With r2SCAN, we obtain for the Hf_{Si} defect in Si₂CN₄ (silicon carbodiimide nitride) (Aea2) (remark: this charge state isn't settled) a hafnium Bader net charge at a total defect charge of -3 of 2.45 e.
With r2SCAN+rVV10, we obtain for a top Hf atom (originally bonded to 4 O and 3 Cl) carrying 3 OiPr (the surface has 3 Cl fewer) on chlorinated m-HfO₂(-111), Cl areal density 9.2 × 10¹⁴ cm⁻² (1.31 nm² cell) (remark: includes the strain of a crowded layer) a q_Bader(Hf) of 2.63 e, a combined Bader charge of the ligands of -1.83 e, an outward relaxation of the Hf atom of 2.46 angstrom, a d_min(Hf–surface) of 2.10 angstrom and a number of bonds anchoring the hafnium atom to the surface that remain of 3.